First-principles data

Crystal & Space group & Method & Volume [Å³ per atom] \\
\hline
AgHgF6 & P-1 & DFT (r2SCAN) & 14.9 \\
silver indium gallium selenide (Ag2InGaSe4) & I-4, tetragonal & hybrid DFT (HSE06) & 26.6 \\